Computed values

When a freestanding sheet of In3GaSe4 (indium gallium selenide) (Pm, No. 6) (layer count 1) is calculated with r2SCAN+D3(BJ) (remark: doubtful), the electron affinity is 4.30 eV.
We ran DFT-HSE06 on TiSiN2O(010) (Cc, No. 9) (8.7 Å thick film) and found that its electron affinity is 2.98 eV.